DFT results

amorphous InGaZnO4 (cooled at 270 K/ps), O atom (bonded to 2 In, 1 Ga and 1 Zn; 3.64 Å from the defect) (the higher in coupling of 2 such) at interstitial H (charge -1; as a hydroxyl; nearest metals Zn at 2.5 Å, Ga at 2.8 Å, In at 2.9 Å, Zn at 3.0 Å and Ga at 3.1 Å) by LAK on r²SCAN geometries (remark: such values missed their lab check; a learned potential made the glass; metals trap two of the electrons, and in HSE06 such forms are almost never as stable as charge +1; includes a lasting rearrangement of the glass) => ¹⁷O C_Q 4.14 MHz